Simulation summary

crystal	space group	system	functional	remark	maximum zone-center phonon frequency (no LO-TO splitting) [1/cm]
SrZn₂F₆	C2/m	-2.4% biaxial strain in the (001) plane	PBEsol	without LO-TO splitting	471